Simulation summary

compound & symmetry & functional & remark & formation enthalpy [eV per atom] \\
\hline
CdNiSnSe4 & I-4, #82 & MACE-MPA-0 (machine-learned potential) & not the ground state & -0.3 \\
Ge3S2Se & Immm & optB88-vdW & - & -0.4 \\
Pb3SnSe3Te & R3m & LDA & doubtful: it includes the strain energy of another functional's geometry & -0.4 \\
AuSb & I4/mmm & PET-MAD-S 1.6 (machine-learned potential) & - & 0.0 \\
Zn6TaV3O16 & Cm, #8 & HSE06 & - & -2.1 \\
TaV2W3C3 & P3m1 & r²SCAN & - & -0.4 \\
CaHfF6 & Fm-3m & HSE06 & doubtful: two programs disagree under PBEsol & -4.1 \\
Ta5Ru & P4/mmm, #123 & GGA-PBEsol & - & -0.2 \\